Calculated properties

Within HSE06 on r2SCAN geometries, an O atom (neighbours Zn at 1.86 Å (which has 4 O), Zn at 1.95 Å (4 O), In at 2.05 Å (5 O); 2.39 Å from the defect) at interstitial H (charge 0; as H on metal; nearest metals Zn at 1.8 Å, Ga at 3.1 Å, Zn at 3.2 Å, In at 3.2 Å and In at 3.3 Å) in a-InGaZnO₄ (low density, 5.24 g/cc) (remark: a learned potential made the glass; this form is never the stable one in HSE06) is found to have a one-third of the trace of the ¹⁷O hyperfine tensor of -51.0 MHz, a principal ¹⁷O HFCC (smallest in magnitude) of -26.0 MHz, a ¹⁷O hyperfine tensor eigenvalue of second-largest magnitude of -27.0 MHz and a ¹⁷O hyperfine coupling A_zz (largest-magnitude principal value) of -102 MHz. Within HSE06 on r2SCAN geometries, an O atom (neighbours Zn at 1.92 Å (which has 4 O), Zn at 2.08 Å (5 O), Zn at 2.14 Å (5 O), In at 2.19 Å (6 O); 2.4 Å from the defect) at interstitial H (charge 0; as H on metal; nearest metals Zn at 1.8 Å, Zn at 1.8 Å, Zn at 1.8 Å, In at 2.9 Å and Zn at 3.3 Å) in amorphous In-Ga-Zn oxide (In:Ga:Zn = 5:1:6) (remark: a learned potential made the glass; the structure isn't a minimum in HSE06; this form is never the stable one in HSE06) is found to have a one-third of the trace of the ¹⁷O hyperfine tensor of -22.2 MHz, a principal ¹⁷O HFCC (smallest in magnitude) of 1.9 MHz, a ¹⁷O hyperfine tensor eigenvalue of second-largest magnitude of 2.5 MHz and a ¹⁷O hyperfine coupling A_zz (largest-magnitude principal value) of -71.1 MHz. Within HSE06 on r2SCAN geometries, an O atom (neighbours Ga at 1.86 Å (which has 3 O), Ga at 1.88 Å (4 O), Ga at 1.90 Å (5 O); 2.98 Å from the defect) at an O vacancy (charge +1; the missing O was bonded to 4 Ga; nearest metals Ga at 1.8 Å, Ga at 2.2 Å, Ga at 2.2 Å, Ga at 2.3 Å and Ga at 3.4 Å) in Ga₂O₃ in the amorphous phase (remark: not checked against measurements; a learned potential made the glass; this form is never the stable one in HSE06) is found to have a one-third of the trace of the ¹⁷O hyperfine tensor of -38.8 MHz, a principal ¹⁷O HFCC (smallest in magnitude) of -27.6 MHz, a ¹⁷O hyperfine tensor eigenvalue of second-largest magnitude of -27.9 MHz and a ¹⁷O hyperfine coupling A_zz (largest-magnitude principal value) of -60.9 MHz. An O atom (neighbours In at 2.12 Å (which has 5 O), In at 2.13 Å (5 O), In at 2.23 Å (6 O), In at 2.62 Å (6 O); 3.22 Å from the defect) at an O vacancy (charge +1; the missing O was bonded to 4 In; nearest metals In at 2.2 Å, In at 2.2 Å, In at 2.3 Å, In at 2.7 Å and In at 3.8 Å) in amorphous In-Ga-Zn-O (In:Ga:Zn = 4:1:1) was studied in r²SCAN (remark: not checked against measurements; a learned potential made the glass; it may ionize in a larger cell; this form is never the stable one in HSE06), where its one-third of the trace of the ¹⁷O hyperfine tensor equals -50.2 MHz, its principal ¹⁷O HFCC (smallest in magnitude) equals -43.8 MHz, its ¹⁷O hyperfine tensor eigenvalue of second-largest magnitude equals -44.0 MHz and its ¹⁷O hyperfine coupling A_zz (largest-magnitude principal value) equals -62.6 MHz. Within r²SCAN, an O atom (neighbours Ga at 1.82 Å (which has 3 O), In at 2.13 Å (6 O), In at 2.13 Å (5 O); 2.86 Å from the defect) at an O vacancy (charge +1; the missing O was bonded to 2 In and 1 Ga; nearest metals Ga at 1.7 Å, In at 2.0 Å, In at 2.3 Å, Ga at 3.4 Å and Ga at 3.4 Å) in amorphous indium gallium oxide with an atomic In:Ga ratio of 1:2 (remark: not checked against measurements; a learned potential made the glass; this form is never the stable one in HSE06) is found to have a one-third of the trace of the ¹⁷O hyperfine tensor of -55.4 MHz, a principal ¹⁷O HFCC (smallest in magnitude) of -43.7 MHz, a ¹⁷O hyperfine tensor eigenvalue of second-largest magnitude of -44.3 MHz and a ¹⁷O hyperfine coupling A_zz (largest-magnitude principal value) of -78.1 MHz. Within r²SCAN, an O atom (neighbours Zn at 1.90 Å (which has 4 O), In at 2.06 Å (5 O), In at 2.10 Å (5 O); H at 2.24 Å; 2.24 Å from the defect) at interstitial H (charge 0; as H on metal; nearest metals Zn at 2.2 Å, In at 2.5 Å, In at 2.6 Å, In at 2.9 Å and Zn at 3.0 Å) in amorphous indium zinc oxide with an atomic In:Zn ratio of 1:2 (remark: a learned potential made the glass; the structure isn't a minimum in HSE06; this form is never the stable one in HSE06) is found to have a one-third of the trace of the ¹⁷O hyperfine tensor of -58.3 MHz, a principal ¹⁷O HFCC (smallest in magnitude) of -43.6 MHz, a ¹⁷O hyperfine tensor eigenvalue of second-largest magnitude of -44.5 MHz and a ¹⁷O hyperfine coupling A_zz (largest-magnitude principal value) of -86.7 MHz. Within HSE06 on r2SCAN geometries, an O atom (neighbours Ga at 1.83 Å (which has 4 O), Ga at 1.85 Å (3 O), Zn at 2.04 Å (4 O); 2.93 Å from the defect) at an O vacancy (charge +1; the missing O was bonded to 1 In and 2 Ga; nearest metals Ga at 1.8 Å, Ga at 2.3 Å, In at 3.3 Å, In at 3.3 Å and Ga at 3.5 Å) in amorphous In-Ga-Zn oxide (In:Ga:Zn = 1:2:1) (remark: not checked against measurements; a learned potential made the glass; this form is never the stable one in HSE06) is found to have a one-third of the trace of the ¹⁷O hyperfine tensor of -42.5 MHz, a principal ¹⁷O HFCC (smallest in magnitude) of -32.0 MHz, a ¹⁷O hyperfine tensor eigenvalue of second-largest magnitude of -32.6 MHz and a ¹⁷O hyperfine coupling A_zz (largest-magnitude principal value) of -62.9 MHz. An O atom (neighbours In at 2.11 Å (which has 4 O), In at 2.14 Å (6 O), In at 2.20 Å (5 O), In at 2.21 Å (6 O); 2.64 Å from the defect) at an O vacancy (charge +1; the missing O was bonded to 4 In; nearest metals In at 2.2 Å, In at 2.2 Å, In at 2.3 Å, In at 2.3 Å and In at 3.4 Å) in amorphous In-Ga-Zn-O (In:Ga:Zn = 10:1:1) was studied in LAK on r2SCAN geometries (remark: not checked against measurements; a learned potential made the glass; it may ionize in a larger cell; this form is never the stable one in HSE06), where its one-third of the trace of the ¹⁷O hyperfine tensor equals -64.6 MHz, its principal ¹⁷O HFCC (smallest in magnitude) equals -56.5 MHz, its ¹⁷O hyperfine tensor eigenvalue of second-largest magnitude equals -56.7 MHz and its ¹⁷O hyperfine coupling A_zz (largest-magnitude principal value) equals -80.6 MHz. An O atom (neighbours Ga at 1.78 Å (which has 3 O), Zn at 1.90 Å (4 O), In at 2.24 Å (6 O); 3.06 Å from the defect) at an O vacancy (charge +1; the missing O was bonded to 1 In, 1 Ga and 1 Zn; nearest metals Ga at 1.7 Å, In at 2.0 Å, Zn at 2.5 Å, Ga at 3.2 Å and Ga at 3.5 Å) in amorphous In-Ga-Zn-O (In:Ga:Zn = 1:4:1) was studied in LAK on r2SCAN geometries (remark: not checked against measurements; a learned potential made the glass; this form is never the stable one in HSE06), where its one-third of the trace of the ¹⁷O hyperfine tensor equals -26.8 MHz, its principal ¹⁷O HFCC (smallest in magnitude) equals -11.4 MHz, its ¹⁷O hyperfine tensor eigenvalue of second-largest magnitude equals -12.5 MHz and its ¹⁷O hyperfine coupling A_zz (largest-magnitude principal value) equals -56.4 MHz. An O atom (neighbours Ga at 1.87 Å (which has 4 O), Zn at 1.95 Å (4 O), Zn at 1.97 Å (3 O); 2.95 Å from the defect) at an O vacancy (charge +1; the missing O was bonded to 1 Ga and 2 Zn; nearest metals Zn at 1.5 Å, Zn at 1.8 Å, Ga at 2.9 Å, Zn at 3.0 Å and Zn at 3.5 Å) in amorphous Ga-Zn oxide (Ga:Zn = 1:5) was studied in HSE06 on r2SCAN geometries (remark: not checked against measurements; a learned potential made the glass; it may ionize in a larger cell; this form is never the stable one in HSE06), where its one-third of the trace of the ¹⁷O hyperfine tensor equals -165 MHz, its principal ¹⁷O HFCC (smallest in magnitude) equals -155 MHz, its ¹⁷O hyperfine tensor eigenvalue of second-largest magnitude equals -156 MHz and its ¹⁷O hyperfine coupling A_zz (largest-magnitude principal value) equals -185 MHz. Within LAK on r2SCAN geometries, an O atom (neighbours Zn at 2.03 Å (which has 4 O), In at 2.18 Å (5 O), In at 2.19 Å (5 O), In at 2.21 Å (5 O); 2.37 Å from the defect) at an O vacancy holding two H (charge +1; as two H on metals; the missing O was bonded to 3 In and 1 Zn; nearest metals In at 2.0 Å, Zn at 2.1 Å, In at 2.3 Å, In at 2.5 Å and Zn at 3.6 Å) in amorphous In-Ga-Zn oxide (In:Ga:Zn = 2:1:2) (remark: a learned potential made the glass; the structure isn't a minimum in HSE06; this form is never the stable one in HSE06) is found to have a one-third of the trace of the ¹⁷O hyperfine tensor of -26.9 MHz, a principal ¹⁷O HFCC (smallest in magnitude) of -12.8 MHz, a ¹⁷O hyperfine tensor eigenvalue of second-largest magnitude of -13.0 MHz and a ¹⁷O hyperfine coupling A_zz (largest-magnitude principal value) of -54.7 MHz. Within r²SCAN, an O atom (neighbours Ga at 1.81 Å (which has 4 O), Ga at 1.82 Å (3 O), In at 2.20 Å (6 O); 2.49 Å from the defect) at an O vacancy (charge +1; the missing O was bonded to 1 In and 2 Ga; nearest metals Ga at 1.8 Å, Ga at 1.9 Å, In at 2.7 Å, Zn at 3.4 Å and In at 3.5 Å) in amorphous In-Ga-Zn-O (In:Ga:Zn = 1:3:2) (remark: not checked against measurements; a learned potential made the glass; this form is never the stable one in HSE06) is found to have a one-third of the trace of the ¹⁷O hyperfine tensor of -40.4 MHz, a principal ¹⁷O HFCC (smallest in magnitude) of -29.4 MHz, a ¹⁷O hyperfine tensor eigenvalue of second-largest magnitude of -29.6 MHz and a ¹⁷O hyperfine coupling A_zz (largest-magnitude principal value) of -62.2 MHz. An O atom (neighbours Ga at 1.78 Å (which has 3 O), Zn at 2.00 Å (4 O), In at 2.11 Å (5 O); 2.96 Å from the defect) at an O vacancy (charge +1; the missing O was bonded to 1 In, 1 Ga and 2 Zn; nearest metals Ga at 1.9 Å, Zn at 2.0 Å, Zn at 2.4 Å, In at 2.6 Å and In at 3.4 Å) in amorphous In-Ga-Zn-O (In:Ga:Zn = 3:1:2) was studied in r²SCAN (remark: not checked against measurements; a learned potential made the glass; this form is never the stable one in HSE06), where its one-third of the trace of the ¹⁷O hyperfine tensor equals -52.1 MHz, its principal ¹⁷O HFCC (smallest in magnitude) equals -35.8 MHz, its ¹⁷O hyperfine tensor eigenvalue of second-largest magnitude equals -36.6 MHz and its ¹⁷O hyperfine coupling A_zz (largest-magnitude principal value) equals -83.7 MHz. Within r²SCAN, an O atom (neighbours Ga at 1.86 Å (which has 4 O), Ga at 1.98 Å (5 O), Ga at 2.04 Å (5 O), Ga at 2.28 Å (4 O); 4.73 Å from the defect) at an O vacancy (charge +1; the missing O was bonded to 2 Ga and 1 Zn; nearest metals Ga at 1.7 Å, Ga at 2.5 Å, Zn at 2.8 Å, Ga at 3.4 Å and Ga at 3.6 Å) in amorphous gallium zinc oxide with an atomic Ga:Zn ratio of 5:1 (remark: not checked against measurements; a learned potential made the glass; it may ionize in a larger cell; this form is never the stable one in HSE06) is found to have a one-third of the trace of the ¹⁷O hyperfine tensor of -87.0 MHz, a principal ¹⁷O HFCC (smallest in magnitude) of -78.0 MHz, a ¹⁷O hyperfine tensor eigenvalue of second-largest magnitude of -78.0 MHz and a ¹⁷O hyperfine coupling A_zz (largest-magnitude principal value) of -104 MHz. An O atom (neighbours Ga at 1.87 Å (which has 5 O), Zn at 1.94 Å (4 O), Zn at 2.02 Å (5 O), Zn at 2.33 Å (5 O); 2.52 Å from the defect) at interstitial H (charge 0; as H on metal; nearest metals Zn at 1.8 Å, Zn at 1.8 Å, Zn at 2.1 Å, Zn at 2.4 Å and Ga at 3.0 Å) in amorphous In-Ga-Zn-O (In:Ga:Zn = 1:3:6) was studied in LAK on r2SCAN geometries (remark: a learned potential made the glass; the structure isn't a minimum in HSE06; this form is never the stable one in HSE06), where its one-third of the trace of the ¹⁷O hyperfine tensor equals -18.6 MHz, its principal ¹⁷O HFCC (smallest in magnitude) equals -2.8 MHz, its ¹⁷O hyperfine tensor eigenvalue of second-largest magnitude equals -3.0 MHz and its ¹⁷O hyperfine coupling A_zz (largest-magnitude principal value) equals -49.9 MHz. Within HSE06 on r2SCAN geometries, an O atom (neighbours In at 2.10 Å (which has 4 O), In at 2.10 Å (5 O), Zn at 2.12 Å (4 O), In at 2.18 Å (5 O); 2.77 Å from the defect) at an O vacancy (charge +1; the missing O was bonded to 4 In; nearest metals In at 1.9 Å, In at 2.1 Å, In at 2.1 Å, In at 2.5 Å and Zn at 3.2 Å) in amorphous In-Ga-Zn-O (In:Ga:Zn = 5:1:3) (remark: not checked against measurements; a learned potential made the glass; the structure isn't a minimum in HSE06; it may ionize in a larger cell; this form is never the stable one in HSE06) is found to have a one-third of the trace of the ¹⁷O hyperfine tensor of -68.6 MHz, a principal ¹⁷O HFCC (smallest in magnitude) of -58.1 MHz, a ¹⁷O hyperfine tensor eigenvalue of second-largest magnitude of -59.0 MHz and a ¹⁷O hyperfine coupling A_zz (largest-magnitude principal value) of -88.8 MHz. Within LAK on r2SCAN geometries, an O atom (neighbours Ga at 1.88 Å (which has 4 O), Ga at 1.91 Å (3 O), Ga at 1.94 Å (5 O); 2.55 Å from the defect) at an O vacancy (charge +1; the missing O was bonded to 2 Ga and 1 Zn; nearest metals Ga at 1.5 Å, Zn at 2.3 Å, Ga at 2.4 Å, Ga at 3.0 Å and Ga at 3.1 Å) in amorphous gallium zinc oxide with an atomic Ga:Zn ratio of 2:1 (remark: not checked against measurements; a learned potential made the glass; this form is never the stable one in HSE06) is found to have a one-third of the trace of the ¹⁷O hyperfine tensor of -91.0 MHz, a principal ¹⁷O HFCC (smallest in magnitude) of -79.0 MHz, a ¹⁷O hyperfine tensor eigenvalue of second-largest magnitude of -79.0 MHz and a ¹⁷O hyperfine coupling A_zz (largest-magnitude principal value) of -116 MHz. An O atom (neighbours In at 2.06 Å (which has 5 O), In at 2.07 Å (5 O), In at 2.14 Å (5 O); 1.8 Å from the defect) at an O vacancy holding one H (charge 0; as H on metal; the missing O was bonded to 4 In; nearest metals In at 1.9 Å, In at 2.0 Å, In at 2.4 Å, In at 3.8 Å and In at 3.8 Å) in amorphous indium gallium oxide with an atomic In:Ga ratio of 3:1 was studied in r²SCAN (remark: not checked against measurements; a learned potential made the glass; it may ionize in a larger cell; this form is never the stable one in HSE06), where its one-third of the trace of the ¹⁷O hyperfine tensor equals -46.8 MHz, its principal ¹⁷O HFCC (smallest in magnitude) equals -40.5 MHz, its ¹⁷O hyperfine tensor eigenvalue of second-largest magnitude equals -41.2 MHz and its ¹⁷O hyperfine coupling A_zz (largest-magnitude principal value) equals -58.6 MHz. An O atom (neighbours Zn at 2.10 Å (which has 4 O), In at 2.11 Å (5 O), In at 2.16 Å (6 O), In at 2.25 Å (5 O); 2.43 Å from the defect) at interstitial H (charge 0; as H on metal; nearest metals Zn at 1.8 Å, Zn at 1.8 Å, In at 2.9 Å, In at 3.0 Å and Zn at 3.2 Å) in amorphous indium zinc oxide with an atomic In:Zn ratio of 1:1 was studied in HSE06 on r2SCAN geometries (remark: a learned potential made the glass; the structure isn't a minimum in HSE06; this form is never the stable one in HSE06), where its one-third of the trace of the ¹⁷O hyperfine tensor equals -27.9 MHz, its principal ¹⁷O HFCC (smallest in magnitude) equals -12.4 MHz, its ¹⁷O hyperfine tensor eigenvalue of second-largest magnitude equals -12.5 MHz and its ¹⁷O hyperfine coupling A_zz (largest-magnitude principal value) equals -58.7 MHz. An O atom (neighbours Ga at 1.87 Å (which has 3 O), Ga at 1.88 Å (5 O), Ga at 1.94 Å (5 O); 3.18 Å from the defect) at an O vacancy (charge +1; the missing O was bonded to 1 In and 3 Ga; nearest metals Ga at 1.9 Å, Ga at 2.2 Å, Ga at 2.3 Å, In at 2.5 Å and Ga at 3.4 Å) in amorphous In-Ga oxide (In:Ga = 1:5) was studied in HSE06 on r2SCAN geometries (remark: not checked against measurements; a learned potential made the glass; this form is never the stable one in HSE06), where its one-third of the trace of the ¹⁷O hyperfine tensor equals -81.4 MHz, its principal ¹⁷O HFCC (smallest in magnitude) equals -73.2 MHz, its ¹⁷O hyperfine tensor eigenvalue of second-largest magnitude equals -73.6 MHz and its ¹⁷O hyperfine coupling A_zz (largest-magnitude principal value) equals -97.4 MHz. Within r²SCAN, an O atom (neighbours Ga at 1.81 Å (which has 3 O), Ga at 1.86 Å (4 O), Zn at 2.18 Å (5 O); 3.13 Å from the defect) at an O vacancy holding one H (charge 0; as H on metal; the missing O was bonded to 2 Ga and 1 Zn; nearest metals Zn at 1.6 Å, Ga at 1.8 Å, Zn at 3.0 Å, Ga at 3.0 Å and Zn at 3.4 Å) in amorphous gallium zinc oxide with an atomic Ga:Zn ratio of 1:2 (remark: not checked against measurements; a learned potential made the glass; this form is never the stable one in HSE06) is found to have a one-third of the trace of the ¹⁷O hyperfine tensor of -20.4 MHz, a principal ¹⁷O HFCC (smallest in magnitude) of -6.7 MHz, a ¹⁷O hyperfine tensor eigenvalue of second-largest magnitude of -7.0 MHz and a ¹⁷O hyperfine coupling A_zz (largest-magnitude principal value) of -47.6 MHz.